Computed values

Crystal, Symmetry, System, Method, Remark, Result
clean (110) facet of Mo, -, "reaction MoO2Cl2 → MoO2Cl* + Cl* at a full inhibitor layer of 2,2,6,6-tetramethyl-3,5-heptanedione (enol) (bound by Hthd → C11H19O2* + ½ H2; 1.3 per nm²), 1.54 nm² cell, gas at 10 Pa", transition-state theory on rev-vdW-DF2//r²SCAN+rVV10, not checked against measurements; an upper limit; with estimated vibrations, "common logarithm of the net per-site reaction rate in s⁻¹ at 250 °C, competition from other reactions ignored 4.2; common logarithm of the net per-site reaction rate in s⁻¹ at 400 °C, competition from other reactions ignored 4.2; common logarithm of the net per-site reaction rate in s⁻¹ at 550 °C, competition from other reactions ignored 4.1"
monoclinic HfO2, P21/c, "Zr on Hf's site next to interstitial O, charge 0, at a 3-fold site of O, C1 symmetry, atom: the defect's O, with 1 O, 1 Zr and 2 Hf as neighbours", r²SCAN, -, "largest principal self-force constant with all other atoms frozen 27.1 eV/Å²; on-site IFC (intermediate axis, other atoms fixed) 10.1 eV/Å²; self-force constant along the softest principal axis with the rest of the lattice frozen 4.80 eV/Å²"
amorphous organosilicate dielectric (SiCOH) averaging 0.67 methyl groups per silicon atom (simulated as Si27C18O45H54), -, one Xe atom, PBE0-D3(BJ) on r²SCAN+rVV10 geometries, not checked against measurements; the glass is a bond-switching model, "energy of solution at the energetically preferred site (w.r.t. the free gas, negative means bound, median of 5 model cells) -0.25 eV"
gas-phase ion-pair dissociation e⁻ + PFBr2 → PBr2⁺ + F⁻ + e⁻, -, -, ωB97M-V//ωB97X-D3(BJ), not checked against measurements, 0 K thermochemical threshold energy 9.97 eV
MgO, Fm-3m, "Ag on Mg's site, charge -1, no free-carrier scattering", r²SCAN + T-matrix and Boltzmann transport, this method missed its lab check on dopants that give free carriers; the defect's scattering is probably a little low, critical defect concentration for a 10% drop in κL at 300 K 2.4e+19 per cm³; critical defect concentration for a 50% drop in κL at 300 K 3.7e+20 per cm³
monoclinic cobalt monogermanide, -, "r2SCAN structure, axes b < c < a", r²SCAN with spin–orbit coupling, -, Fermi velocity averaged over the Fermi surface 4.77 ×10⁵ m/s
reaction Ru(Me-amd)2(CO)2* + O* → Ru(CH3NC(CH2)NCH3)(Me-amd)(CO)2* + OH* on Ru(10-11), -, "Me-amd: N,N'-dimethylacetamidinate", harmonic transition-state theory on optB88-vdW//rev-vdW-DF2, "the same calculation in rev-vdW-DF2 missed its lab check on barriers; the barrier may be too low, as DFT didn't follow the whole path", "base-10 logarithm of the per-site forward rate constant in s⁻¹ at 200 °C and unit coverages 1.8; base-10 logarithm of the per-site forward rate constant in s⁻¹ at 300 °C and unit coverages 3.7; base-10 logarithm of the per-site forward rate constant in s⁻¹ at 400 °C and unit coverages 5.1; log10(k_rev/s⁻¹) at 300 °C, per site at unit coverages 6.3"
gas-phase dissociation AlCl(NMe2) → AlCl + NMe2, -, -, B2GP-PLYP-D3(BJ)//ωB97X-D3(BJ), not checked against measurements, BDE at 0 K 1.96 eV